Q: What does DD-RSH-CAM give for Ru substituting for Al in Ga3AlP4 [P-43m, No. 215] (alloy with an ordered atomic arrangement)?
A: The emission FWHM at room temperature for electron capture in charge state +1 is 0.28 eV.

Q: What does DD-RSH-CAM give for Ir substituting for Ge in cristobalite-like GeSe2 [I-42d, No. 122]?
A: The emission FWHM at room temperature for electron capture in charge state 0 is 0.31 eV.

Q: What does DD-RSH-CAM give for Au substituting for Mg in rutile MgF2 [P4_2/mnm, No. 136] (remark: this method missed its lab check on levels)?
A: The emission FWHM at room temperature for electron capture in charge state +1 is 1.01 eV.